DFT results

At the PBEsol+DMFT level, cubic Ru₃GaC in Pm-3m, No. 221 shows a maximum dynamically screened moment of a d shell in the paramagnetic state of 0.206 μB, a max. instantaneous d moment of 1.553 μB and a quasiparticle mass renormalisation of 1.305.
According to PET-OMAD-S+D3(BJ) (machine-learned potential), monoclinic In₂Ga₂SSe₃ in Pm, No. 6 has a lowest zone-centre optic mode frequency (negative when imaginary) of 44.84 cm-1.
According to MS0, triclinic C₃₂H₃₄N₂O₂Te₂ in P-1, No. 2 (remark: doubtful: it includes the strain energy of another functional's geometry) has an enthalpy of formation of -0.1 eV/atom.
According to HSE06, triclinic MgCu₂SiSSe₃ in P1, No. 1 (P1 ordering, 50% unlike pairs) has a mass density of 4.346 g/cm^3, a nearest-neighbor distance averaged over all atoms of 2.288 Å, a lattice parameter a of 6.741 Å, a lattice parameter b of 6.781 Å and a length of lattice vector c of 7.885 Å.
At the HSE06 level, rhombohedral Y₂MnZrS₆ in R3, No. 146 shows a largest local magnetic moment (spin contribution) of 4.509 μB.
According to r²SCAN, monoclinic RuInO₄ in P2₁/c, No. 14 (ε_biax = +3% in the (001) plane) has a theoretical electronic band gap of 0.0 eV.
According to r2SCAN+rVV10, hexagonal ZnSnSSe in P6₃mc, No. 186 (ε_biax = +1% in the (0001) plane) has a reciprocal of the direction-averaged inverse hole effective mass of 0.586 m_0, an E_strain of 1.492 meV per atom and a mean in-plane normal stress in the tension-positive convention of 0.960 GPa.
According to r²SCAN, tetragonal Al₂Co₅Ni in I4/mmm, No. 139 (cell parameters taken from Fe₂Co₅Ni) has a net magnetic moment μ of 0.9 μB/atom.
At the revTPSS level, Sc2Hg3Sb4 in P-43m (+2.4% uniaxial strain along [110]) shows an electron effective mass of 0.42 m_0.
At the HSE06 level, triclinic Cu₄In₂Al₂S₆TeSe in P1, No. 1 (pressurized to 1 GPa) shows a theoretical electronic band gap of 1.9 eV.
According to PBEsol, MgCdZn2O4 in Pm (+2% biaxial strain in the (010) plane) has a lattice parameter a of 5.438 Å, a lattice parameter b of 3.243 Å, a length of lattice vector c of 5.936 Å, a mass density of 5.258 g/cm^3, a nearest-neighbor distance averaged over all atoms of 2.002 Å and a d_min(Mg–first shell) of 1.942 Å.
According to DSH, cubic Rb₃RhH₆ in Fm-3m, No. 225 (pressurized to 6 GPa) has a theoretical minimum direct band gap of 6.374 eV.
According to HSE06, tetragonal Au₅SnSb in P4/mmm, No. 123 has a DOS within ~0.2 eV of E_F of 0.274 states/eV per atom.
According to PBEsol, Fe2O in P-3m1 has a DOS within ~0.2 eV of E_F of 0.842 states/eV per atom, a mean Fermi speed of 2.647 10⁵ m/s, a spin polarization near the Fermi level of -77.71 % and a largest local magnetic moment (spin contribution) of 3.068 μB.
At the PET-MAD-S 1.6 (machine-learned potential) level, rhombohedral GaBPAs in R3m, No. 160 shows a C44 of 68.11 GPa, a ν_VRH of 0.209, a Vickers hardness predicted by an empirical model of 11.29 GPa, a longitudinal wave velocity of the polycrystalline aggregate of 6.650 km/s, an isotropic aggregate V_S of 4.032 km/s and a Debye temperature Θ_D from the average sound velocity of 517.7 K.
According to PBEsol, LiAgAlInS4 in I-4 (remark: without LO-TO splitting) has a top zone-centre optical mode of 426 cm-1.